| Formula | System | Method | Remark | Arrhenius activation energy of the reaction from the adsorbed state (250 °C) [eV] | Log10 of the rate constant of the reaction from the adsorbed state in s⁻¹ (250 °C) | Log10 of the reverse rate constant in s⁻¹ (250 °C) | Log10 of the reaction probability per collision (250 °C) |
|---|---|---|---|---|---|---|---|
| clean Ru(0001) | reaction Ru(EtCp)2 → C14H17Ru* + H* (by C-H scission; Ru(EtCp)2 = bis(ethylcyclopentadienyl)ruthenium) at a full inhibitor layer of diethyl sulfide (bound by Et2S → C2H5S* + C2H5*; 2.5 per nm²), less one molecule per cell,, surface cell area 1.57 nm², p = 10 Pa | transition-state theory on rev-vdW-DF2//r²SCAN+rVV10 | not checked against measurements; an unconfirmed saddle; the inhibitors move aside, over an unknown barrier; with estimated vibrations | 0.61 | 7.2 | 9.4 | -2.2 |